RPBE at r2SCAN's lattice gives oxygen-site fluorine complexed with a missing nitrogen atom in sinoite (disilicon dinitride oxide) (C1-symmetric defect with net charge -1) a fluorine–silicon bond distance in the defect center of 1.701 angstrom.